Simulation summary

Compound	Functional	Magnetization M [μ_B/atom]
cubic CaF2	r2SCAN	0.00